We ran r2SCAN on titanium indium bismuth nitride (Ti4InBiN2) (space group P-6m2, no. 187) (remark: metallic, and in good metals electrons carry most of the heat) and found that its K/G is 1.92, its longitudinal wave velocity is 5.54 km s⁻¹, its shear wave velocity is 3.07 km s⁻¹, its mean acoustic wave velocity is 3.42 km s⁻¹, its Debye temperature (Θ_D) is 413 K and its amorphous limit of the lattice thermal conductivity is 1.1 W/(m·K). When ZrCo2Zn intermetallic (space group Fm-3m, no. 225) is calculated with r2SCAN (remark: metallic, and in good metals electrons carry most of the heat), the K/G is 1.90, the longitudinal wave velocity is 5.21 km s⁻¹, the shear wave velocity is 2.90 km s⁻¹, the mean acoustic wave velocity is 3.23 km s⁻¹, the Debye temperature (Θ_D) is 400 K and the amorphous limit of the lattice thermal conductivity is 1.1 W/(m·K). When SrSn3Te4 (space group P4/mmm) is calculated with r2SCAN+rVV10, the K/G is 2.09, the longitudinal wave velocity is 3.37 km s⁻¹, the shear wave velocity is 1.82 km s⁻¹, the mean acoustic wave velocity is 2.03 km s⁻¹, the Debye temperature (Θ_D) is 188 K and the amorphous limit of the lattice thermal conductivity is 0.38 W/(m·K). We ran r2SCAN+U on MgNiP2O7 (space group C2) and found that its K/G is 2.06, its longitudinal wave velocity is 7.95 km s⁻¹, its shear wave velocity is 4.32 km s⁻¹, its mean acoustic wave velocity is 4.82 km s⁻¹, its Debye temperature (Θ_D) is 653 K and its amorphous limit of the lattice thermal conductivity is 1.9 W/(m·K). We ran r2SCAN on ZrRuRhIn (space group F-43m) (remark: metallic, and in good metals electrons carry most of the heat) and found that its K/G is 2.01, its longitudinal wave velocity is 5.59 km s⁻¹, its shear wave velocity is 3.06 km s⁻¹, its mean acoustic wave velocity is 3.41 km s⁻¹, its Debye temperature (Θ_D) is 397 K and its amorphous limit of the lattice thermal conductivity is 0.99 W/(m·K). We ran r2SCAN on KZn4Sb3O12 (space group R3, no. 146) and found that its K/G is 2.44, its longitudinal wave velocity is 5.89 km s⁻¹, its shear wave velocity is 3.03 km s⁻¹, its mean acoustic wave velocity is 3.40 km s⁻¹, its Debye temperature (Θ_D) is 435 K and its amorphous limit of the lattice thermal conductivity is 1.2 W/(m·K). We ran r2SCAN on Gd4Co3Ga16 intermetallic (space group P4/mmm, no. 123) (remark: metallic, and in good metals electrons carry most of the heat) and found that its K/G is 1.43, its longitudinal wave velocity is 4.78 km s⁻¹, its shear wave velocity is 2.88 km s⁻¹, its mean acoustic wave velocity is 3.18 km s⁻¹, its Debye temperature (Θ_D) is 366 K and its amorphous limit of the lattice thermal conductivity is 0.88 W/(m·K). When cesium rubidium gold phosphide (Cs3RbAu2P2) (space group Pm, no. 6) is calculated with r2SCAN+rVV10, the K/G is 2.75, the longitudinal wave velocity is 2.37 km s⁻¹, the shear wave velocity is 1.17 km s⁻¹, the mean acoustic wave velocity is 1.32 km s⁻¹, the Debye temperature (Θ_D) is 122 K and the amorphous limit of the lattice thermal conductivity is 0.26 W/(m·K). We ran r2SCAN on Ti5NbAl2 intermetallic (space group I4/mmm, no. 139) (remark: metallic, and in good metals electrons carry most of the heat) and found that its K/G is 2.48, its longitudinal wave velocity is 6.25 km s⁻¹, its shear wave velocity is 3.20 km s⁻¹, its mean acoustic wave velocity is 3.58 km s⁻¹, its Debye temperature (Θ_D) is 415 K and its amorphous limit of the lattice thermal conductivity is 1.1 W/(m·K). When cadmium zinc selenide (CdZn7Se8) (space group F-43m, no. 216) is calculated with r2SCAN, the K/G is 2.32, the longitudinal wave velocity is 4.31 km s⁻¹, the shear wave velocity is 2.26 km s⁻¹, the mean acoustic wave velocity is 2.52 km s⁻¹, the Debye temperature (Θ_D) is 262 K and the amorphous limit of the lattice thermal conductivity is 0.60 W/(m·K). We ran r2SCAN+rVV10 on Ba5As2OS (space group Cmc2_1, no. 36) and found that its K/G is 2.09, its longitudinal wave velocity is 3.30 km s⁻¹, its shear wave velocity is 1.78 km s⁻¹, its mean acoustic wave velocity is 1.99 km s⁻¹, its Debye temperature (Θ_D) is 186 K and its amorphous limit of the lattice thermal conductivity is 0.38 W/(m·K). When La(CO3)F (space group P-62m, no. 189) is calculated with r2SCAN, the K/G is 2.56, the longitudinal wave velocity is 5.97 km s⁻¹, the shear wave velocity is 3.02 km s⁻¹, the mean acoustic wave velocity is 3.39 km s⁻¹, the Debye temperature (Θ_D) is 435 K and the amorphous limit of the lattice thermal conductivity is 1.2 W/(m·K). When Ti2Co2Ga (space group Immm) is calculated with r2SCAN (remark: metallic, and in good metals electrons carry most of the heat), the K/G is 3.05, the longitudinal wave velocity is 5.97 km s⁻¹, the shear wave velocity is 2.85 km s⁻¹, the mean acoustic wave velocity is 3.21 km s⁻¹, the Debye temperature (Θ_D) is 401 K and the amorphous limit of the lattice thermal conductivity is 1.1 W/(m·K). When barium gallium oxide (BaGa12O19) (space group P6_3mc, no. 186) is calculated with r2SCAN, the K/G is 2.14, the longitudinal wave velocity is 6.92 km s⁻¹, the shear wave velocity is 3.71 km s⁻¹, the mean acoustic wave velocity is 4.15 km s⁻¹, the Debye temperature (Θ_D) is 564 K and the amorphous limit of the lattice thermal conductivity is 1.7 W/(m·K). We ran r2SCAN on calcium nickel boride (Ca2NiB10) (space group Pbam, no. 55) (remark: metallic, and in good metals electrons carry most of the heat) and found that its K/G is 1.33, its longitudinal wave velocity is 10.2 km s⁻¹, its shear wave velocity is 6.28 km s⁻¹, its mean acoustic wave velocity is 6.93 km s⁻¹, its Debye temperature (Θ_D) is 958 K and its amorphous limit of the lattice thermal conductivity is 2.7 W/(m·K). When Ba2Mg12Al5 (space group R-3m) is calculated with r2SCAN (remark: metallic, and in good metals electrons carry most of the heat), the K/G is 1.29, the longitudinal wave velocity is 5.62 km s⁻¹, the shear wave velocity is 3.47 km s⁻¹, the mean acoustic wave velocity is 3.83 km s⁻¹, the Debye temperature (Θ_D) is 395 K and the amorphous limit of the lattice thermal conductivity is 0.84 W/(m·K). When CoS (space group P63/m) is calculated with r2SCAN, the K/G is 1.00, the longitudinal wave velocity is 3.82 km s⁻¹, the shear wave velocity is 2.50 km s⁻¹, the mean acoustic wave velocity is 2.74 km s⁻¹, the Debye temperature (Θ_D) is 308 K and the amorphous limit of the lattice thermal conductivity is 0.70 W/(m·K). We ran r2SCAN on Rb3AuPb4 intermetallic (space group Pmmn, no. 59) and found that its K/G is 2.03, its longitudinal wave velocity is 1.93 km s⁻¹, its shear wave velocity is 1.05 km s⁻¹, its mean acoustic wave velocity is 1.17 km s⁻¹, its Debye temperature (Θ_D) is 101 K and its amorphous limit of the lattice thermal conductivity is 0.19 W/(m·K). When Ba10Bi4O3 (space group I4/mmm) is calculated with r2SCAN+rVV10 (remark: metallic, and in good metals electrons carry most of the heat), the K/G is 1.90, the longitudinal wave velocity is 3.20 km s⁻¹, the shear wave velocity is 1.78 km s⁻¹, the mean acoustic wave velocity is 1.99 km s⁻¹, the Debye temperature (Θ_D) is 183 K and the amorphous limit of the lattice thermal conductivity is 0.36 W/(m·K). We ran r2SCAN on manganese titanium telluride (Mn2TiTe4) (space group C2/m, no. 12) (remark: metallic, and in good metals electrons carry most of the heat) and found that its K/G is 2.02, its longitudinal wave velocity is 3.70 km s⁻¹, its shear wave velocity is 2.02 km s⁻¹, its mean acoustic wave velocity is 2.25 km s⁻¹, its Debye temperature (Θ_D) is 226 K and its amorphous limit of the lattice thermal conductivity is 0.49 W/(m·K). When La2SiO4(CN2) (space group P21/c) is calculated with r2SCAN, the K/G is 2.17, the longitudinal wave velocity is 5.50 km s⁻¹, the shear wave velocity is 2.94 km s⁻¹, the mean acoustic wave velocity is 3.28 km s⁻¹, the Debye temperature (Θ_D) is 411 K and the amorphous limit of the lattice thermal conductivity is 1.1 W/(m·K). When Mg4Co intermetallic (space group Ibam, no. 72) is calculated with r2SCAN (remark: metallic, and in good metals electrons carry most of the heat), the K/G is 2.23, the longitudinal wave velocity is 5.33 km s⁻¹, the shear wave velocity is 2.82 km s⁻¹, the mean acoustic wave velocity is 3.15 km s⁻¹, the Debye temperature (Θ_D) is 349 K and the amorphous limit of the lattice thermal conductivity is 0.84 W/(m·K). We ran r2SCAN on lanthanum scandium sulfide (LaSc3S6) (space group P2_1/m, no. 11) and found that its K/G is 2.01, its longitudinal wave velocity is 6.12 km s⁻¹, its shear wave velocity is 3.35 km s⁻¹, its mean acoustic wave velocity is 3.73 km s⁻¹, its Debye temperature (Θ_D) is 402 K and its amorphous limit of the lattice thermal conductivity is 0.93 W/(m·K). We ran r2SCAN on IrZn4 intermetallic (space group C2/c, no. 15) (remark: metallic, and in good metals electrons carry most of the heat) and found that its K/G is 2.56, its longitudinal wave velocity is 4.38 km s⁻¹, its shear wave velocity is 2.22 km s⁻¹, its mean acoustic wave velocity is 2.49 km s⁻¹, its Debye temperature (Θ_D) is 309 K and its amorphous limit of the lattice thermal conductivity is 0.85 W/(m·K).